Compound; Symmetry; Case; Theory; Remark; Result; experimental value
LaI3; Cmcm; -; r2SCAN+rVV10; -; "calculated density 5.52 g/cm^3; energy relative to competing phases -187 meV per atom; cohesive energy 3.92 eV per atom"; density 5.6 g/cm³ (orthorhombic, 298 K), cohesive energy 3.67 eV per atom (heats of formation)
tetragonal BeZnGe2As4; I-42m; In-for-Ge substitution (In_Ge); a hydrogen-like model (on r2SCAN's band mass); a hydrogen-like estimate; "E_A − E_V 0.02 eV; deepest defect transition level, from the nearer of the VBM and CBM 0.02 eV"; -
tetragonal CdZnTe2; I-42d; -; TASK; -; calculated TASK lowest direct band gap minus fundamental band gap 0.00 eV; -
monoclinic BaMn3O6; C2; -; r²SCAN; -; calculated lowest direct bandgap 0.53 eV; -
Sr5In2Al3Sn; P-6m2; (0001) surface; r²SCAN; -; r2SCAN energy change on adsorption of CH4 without dissociation -0.15 eV; -
trigonal Ti5Co6Cu; P-3m1; -; r²SCAN; -; bulk modulus 163 GPa; -
triclinic Cu5O2(AsO4)2; P-1; -; HSE; -; "calculated lowest direct bandgap 3.40 eV; calculated density 5.16 g/cm^3; energy relative to competing phases 3 meV per atom"; -
orthorhombic NaTlS3; Cmc2_1; -; r2SCAN+rVV10; -; "self-trapping energy E_ST of a hole 0.17 eV; self-trapped hole level depth 0.57 eV"; -
orthorhombic Sc4Ni2In5; Pbam; -; r²SCAN; -; "calculated density 6.51 g/cm^3; energy relative to competing phases 64 meV per atom; cohesive energy 3.88 eV per atom; electronic DOS g(E_F) 0.57 per eV per atom"; -
beta-Ga2Se3; -; -; r²SCAN; -; "calculated density 4.96 g/cm^3; energy relative to competing phases -21 meV per atom; cohesive energy 3.35 eV per atom"; Ga2Se3 (phase not stated): cohesive energy 3.37 eV per atom (heats of formation)
rhombohedral NaGdSe2; R-3m; -; PBEsol, at the ground state's structure; -; Ce(III) 5d level depth below E_C (est.) 0.16 eV; -
CuHg2BSe4; I-4; interstitial H; the study of a defect (r2SCAN, against HSE06's band edges); -; ΔE_f of the defect at midgap under optimal growth conditions for its formation 1.21 eV; -
R-Nb2O5; C2/m; -; r²SCAN; -; bulk modulus 159 GPa; -
rhombohedral Ca3MoO6; R-3; -; TASK; -; calculated TASK lowest direct band gap minus fundamental band gap 0.00 eV; -
rhombohedral Bi2Se3; R-3m; -; HSE06 with spin-orbit coupling; -; "ΔE_g (smallest vertical gap minus band gap, HSE06 with SOC) 0.00 eV; HSE06 energy gap without minus with spin-orbit interaction 0.73 eV"; -
tetragonal CrTiSbO6; P4_2nm; -; HSE; -; calculated energy band gap 3.42 eV; -